DFT results

DFT-PBEsol run on (11-20)-oriented rhombohedral ZnCd4Se2Te3 surface (R3m), 8.8 Å film finished: surface energy σ = 0.3 J m-2
PET-OMAD-S (machine-learned potential) run on (001)-oriented orthorhombic AlSiP3 surface (Pnma), 9.1 Å film finished: surface energy σ = 0.8 J m-2
PET-OMAD-S (machine-learned potential) run on (110)-oriented tetragonal In2PAs surface (P4/mmm), 13.9 Å film finished: surface energy σ = 0.4 J m-2
PET-OMat-S (machine-learned potential) run on (10-10)-oriented trigonal FeMg2BaH8 surface (P-3m1), 7.8 Å film finished: surface energy σ = 0.4 J m-2
DFT-PBEsol run on (100)-oriented tetragonal In2AgAsSe2 surface (I-4m2), 6.4 Å film finished: surface energy σ = 0.5 J m-2
r2SCAN+SOC run on (11-20)-oriented rhombohedral Au2SbTe surface (R-3m), 8.1 Å film finished: surface energy σ = 0.5 J m-2
DFT (LDA) run on (101)-oriented tetragonal Mn2WTa3 surface (P4/mmm), 11.7 Å film (remark: doubtful: it includes the strain energy of another functional's geometry) finished: surface energy σ = 4.0 J m-2
DFT-PBEsol run on (110)-oriented tetragonal Ni2Co5Mn3 surface (P4/mmm), 5.2 Å film (remark: not the ground state) finished: surface energy σ = 2.9 J m-2
DFT-r2SCAN run on (010)-oriented monoclinic GeSiN2O surface (Cc), 5.6 Å film finished: surface energy σ = 2.0 J m-2
vdW-DF3-opt1 run on (110)-oriented Heusler InPd2Sc surface (Fm-3m), 6.9 Å film (remark: doubtful: it includes the strain energy of another functional's geometry) finished: surface energy σ = 1.4 J m-2
PET-OMat-S (machine-learned potential) run on VCo2Si3 (R3m), (11-20) surface, 7.5 Å film finished: surface energy σ = 2.0 J m-2
r2SCAN+SOC run on (110)-oriented cubic CaSrBa2 surface (F-43m), 16.6 Å film finished: surface energy σ = 0.4 J m-2
vdW-DF-cx run on (110)-oriented cubic AlCuPt surface (F-43m), 4.1 Å film (remark: doubtful: it includes the strain energy of another functional's geometry) finished: surface energy σ = 1.5 J m-2
DFT-PBEsol run on (001)-oriented tetragonal Ga2Ti surface (I41/amd), 12.1 Å film finished: surface energy σ = 1.5 J m-2
MACE-MPA-0 (machine-learned potential) run on (100)-oriented monoclinic Ni3Ru4 surface (C2/m), 8.5 Å film finished: surface energy σ = 2.8 J m-2
DFT-r2SCAN run on Fe3Sn (P63/mmc), (10-10) surface, 13.9 Å film (remark: doubtful: it includes the strain energy of another functional's geometry) finished: surface energy σ = 1.1 J m-2
r2SCAN+rVV10 run on (010)-oriented monoclinic silver permanganate surface (P21/c), 8.3 Å film (remark: doubtful: it includes the strain energy of another functional's geometry) finished: surface energy σ = 0.4 J m-2
DFT-HSE06 run on (010)-oriented orthorhombic TiScN surface (Pnma), 9.4 Å film (remark: doubtful: it includes the strain energy of another functional's geometry) finished: surface energy σ = 2.1 J m-2
DFT-PBEsol run on (001)-oriented orthorhombic BiAu surface (Fddd), 11.6 Å film finished: surface energy σ = 0.4 J m-2
r2SCAN+D3(BJ)-ATM run on (010)-oriented orthorhombic KRbC2 surface (Pnma), 11.4 Å film finished: surface energy σ = 0.3 J m-2
HSE12s run on (10-10)-oriented hexagonal Ni5Pd surface (P-62m), 11.3 Å film (remark: doubtful: it includes the strain energy of another functional's geometry) finished: surface energy σ = 1.1 J m-2
PET-OMat-S (machine-learned potential) run on (11-20)-oriented rhombohedral NiRhTi2Sb2 surface (R3m), 6.3 Å film finished: surface energy σ = 1.3 J m-2
mBEEF run on (001)-oriented tetragonal AgScTe2 surface (P-421m), 13.7 Å film (remark: doubtful: it includes the strain energy of another functional's geometry) finished: surface energy σ = 0.3 J m-2
DFT-r2SCAN run on (11-20)-oriented trigonal Y2Cu2GeSn surface (P3m1), 8.7 Å film finished: surface energy σ = 1.4 J m-2
HSEsol run on In2BSb3 (I-4m2), (100) surface, 6.4 Å film (remark: doubtful: it includes the strain energy of another functional's geometry) finished: surface energy σ = 0.5 J m-2
MACE-MPA-0 (machine-learned potential) run on Na3GaI4 (I4/mmm), (100) surface, 16.0 Å film finished: surface energy σ = 0.1 J m-2
DFT-PBEsol run on (110)-oriented orthorhombic SnHfS3Se surface (Imm2), 10.4 Å film finished: surface energy σ = 0.4 J m-2
SOGGA run on (10-10)-oriented hexagonal Hf6Si2P surface (P-62m), 12.4 Å film (remark: doubtful: it includes the strain energy of another functional's geometry) finished: surface energy σ = 2.5 J m-2
EAM (force field) run on (001)-oriented tetragonal CuAu surface (I41/amd), 12.0 Å film finished: surface energy σ = 1.4 J m-2
DFT-r2SCAN run on (110)-oriented orthorhombic CuScSrSeTe2 surface (Cmcm), 4.0 Å film finished: surface energy σ = 0.6 J m-2
DFT (LDA) run on (001)-oriented orthorhombic CuSbTe surface (Pnma), 9.0 Å film (remark: doubtful: it includes the strain energy of another functional's geometry) finished: surface energy σ = 0.9 J m-2
DFT-PBEsol run on (100)-oriented tetragonal RhNb2 surface (I4/mcm), 12.4 Å film finished: surface energy σ = 2.6 J m-2